formula, symmetry, functional, remark, ΔH_mix relative to BaAs2Bi (C2/m) and BaSb2Bi (C2/m) [meV/atom]
Ba2SbAs3Bi2, P1, vdW-DF-cx, doubtful: it includes the strain energy of another functional's geometry, 5.946